Simulation summary

the reaction RhCl(CO)2* → RhCl(CO)* + CO* on Rh(111) precovered with 6.0 CH3 per nm², 1.01 nm² cell / harmonic transition-state theory on RPBE//rev-vdW-DF2 (remark: the barrier may be too high, as the path starts above the reactants' lowest state; the layer rearranges into a higher form than its reference, and a lower one may exist; the search may have missed a lower arrangement of the layer; any barrier to entering the layer is left out; may be too fast, as any rise to the separated fragments isn't counted) / log10 γ (reaction probability per gas-phase collision with the surface, no blocking by the layer, 300 °C): -2.7
the reaction MoO2Br2* → MoOBr2* + O* on Mo(110) precovered with 10.7 CO per nm², 1.12 nm² cell / harmonic transition-state theory on RPBE//rev-vdW-DF2 (remark: the saddle has no imaginary mode on a rigid slab; any barrier to entering the layer is left out; may be too fast, as any rise to the separated fragments isn't counted; further bonds break past the saddle) / log10 γ (reaction probability per gas-phase collision with the surface, no blocking by the layer, 300 °C): -31.1
IrCl(CO)₃(ads) → Ir(CO)₃(ads) + Cl(ads) on Ir(111) at a Si precoverage of 7.8 nm⁻², slab area 1.03 × 10⁻¹⁴ cm² per cell / harmonic transition-state theory on rev-vdW-DF2 (remark: this method missed its lab check on clean surfaces' barriers; the surface itself rearranges; may be too fast, as any rise to the separated fragments isn't counted) / log10 of the reaction probability per gas-surface collision at 300 °C: 0.0
dissociation of adsorbed CH₃CH₂I to adsorbed CH₂CH₂I and H on Ru(0001) with 2.5 preadsorbed acetylacetonate ligands per nm², 1.59 nm² cell, acac: acetylacetonate / harmonic transition-state theory on RPBE//rev-vdW-DF2 (remark: the barrier may be too high, as the path starts above the reactants' lowest state) / log10 γ (reaction probability per gas-phase collision with the surface, no blocking by the layer, 300 °C): -18.1